Calculated properties

crystal & space group & method & result \\
\hline
Ir₂Rh & P3̄m1, #164 & r2SCAN & DOS at the Fermi level 0.92 per eV per atom \\
Mn₄ZrGe₆ & Fmm2, #42 & r2SCAN & 4d-projected electron count per Zr site in the occupied bands 2.9; E_F-referenced center of mass of the occupied Zr 4d partial DOS -2.39 eV; 3d-projected electron count per Mn site in the occupied bands 6.0; E_F-referenced center of mass of the occupied Mn 3d partial DOS -2.28 eV; 4s-projected electron count per Ge site in the occupied bands 1.5; E_F-referenced center of mass of the occupied Ge 4s partial DOS -8.87 eV \\